r²SCAN+rVV10//rev-vdW-DF2 gives an adlayer of Me-amd on Si-terminated CoSi2(111) (1.49 nm² cell, Me-amd: N,N'-dimethylacetamidinate) (remark: not checked against measurements) a coverage-dependent average formation energy per adsorbate, θ = 0.7 nm⁻², relative to CH₄, NH₃ and H₂ in the gas phase of 3.26 eV, a coverage-dependent average formation energy per adsorbate, θ = 1.3 nm⁻², relative to CH₄, NH₃ and H₂ in the gas phase of 3.39 eV, a coverage-dependent average formation energy per adsorbate, θ = 2.0 nm⁻², relative to CH₄, NH₃ and H₂ in the gas phase of 3.51 eV, a coverage-dependent average formation energy per adsorbate, θ = 2.7 nm⁻², relative to CH₄, NH₃ and H₂ in the gas phase of 3.64 eV and a coverage-dependent average formation energy per adsorbate, θ = 3.4 nm⁻², relative to CH₄, NH₃ and H₂ in the gas phase of 3.82 eV.

r²SCAN+rVV10//rev-vdW-DF2 gives an adlayer of Cp on Ir(211) (1.82 nm² cell) (remark: not checked against measurements; a forced packing, past saturation) an adsorbate formation energy averaged over the layer, 4.4 nm⁻², with chemical potentials set by CH₄(g) and H₂(g) of 5.11 eV and an adsorbate formation energy averaged over the layer, 4.9 nm⁻², with chemical potentials set by CH₄(g) and H₂(g) of 5.55 eV.

rev-vdW-DF2 predicts that adsorbed layer of Cl atoms on Si-terminated tetragonal WSi₂(112) (in-plane cell area 1.24 nm²) (remark: not checked against measurements; the surface itself rearranges; lies above a mixture of thinner and denser layers in rev-vdW-DF2; may be far too high, as forms that rebuild the surface were set aside) has an average formation energy per adsorbate with respect to Cl₂ gas, 11.3 adsorbates/nm² of -1.60 eV.

optB88-vdW//rev-vdW-DF2 predicts that NiAl(110) with a mixed Al/Ni surface termination, covered by an acac adlayer (1.64 nm² cell, acac: acetylacetonate) (remark: not checked against measurements) has a coverage-dependent average formation energy per adsorbate, θ = 4.3 nm⁻², relative to CH₄, H₂O and H₂ in the gas phase of 4.20 eV.

rev-vdW-DF2 predicts that Ru overlayer of adatoms on Al-terminated RuAl(100) (in-plane cell area 1.07 nm²) (remark: not checked against measurements; lies above a mixture of thinner and denser layers in rev-vdW-DF2; the program warned about an electronic state) has an integral formation energy per adsorbate at 11.2 nm⁻², Ru(s) reference of 0.90 eV and an integral formation energy per adsorbate at 13.0 nm⁻², Ru(s) reference of 0.81 eV.

optB88-vdW//rev-vdW-DF2 predicts that cyclopentadienyl on RhAl(110) with mixed Al–Rh termination (in-plane cell area 1.77 nm²) (remark: not checked against measurements) has an adsorbate formation energy averaged over the layer, 4.0 nm⁻², with chemical potentials set by CH₄(g) and H₂(g) of 5.28 eV.

r²SCAN+rVV10//rev-vdW-DF2 predicts that EtCp-covered CoAl(110) with Al/Co termination (in-plane cell area 0.91 nm²) (remark: not checked against measurements; the energy of spin polarization is rev-vdW-DF2's; the slab's lower magnetic state isn't used) has an adsorbate formation energy averaged over the layer, 4.4 nm⁻², with chemical potentials set by CH₄(g) and H₂(g) of 6.89 eV.

rev-vdW-DF2 gives an adlayer of Cp on Ru/Si-terminated CsCl-type RuSi(110) (1.7 nm² cell) (remark: not checked against measurements) an adsorbate formation energy averaged over the layer, 4.1 nm⁻², with chemical potentials set by CH₄(g) and H₂(g) of 5.55 eV and an adsorbate formation energy averaged over the layer, 4.7 nm⁻², with chemical potentials set by CH₄(g) and H₂(g) of 5.89 eV.